{"compound": "m-ZrO2", "system": "oxygen divacancy (V_O–V_O), charge 0, on the O site with 4 Zr at 2.15 to 2.27 Å", "method": "r2SCAN", "remark": "such values missed their lab check, which had only other elements", "initial-state Zr 3d BE shift vs. the perfect crystal (avg. of 2 atoms, 1.8 Å from defect center) [eV]": -0.60, "initial-state Zr 3d BE shift vs. the perfect crystal (avg. of 2 atoms, 3.0 Å from defect center) [eV]": -0.44, "Zr 3d E_B(defective) − E_B(pristine) in the initial-state picture for an atom 3.3 Å from the defect centre [eV]": -0.22, "Zr 3d E_B(defective) − E_B(pristine) in the initial-state picture for an atom 3.4 Å from the defect centre [eV]": -0.22}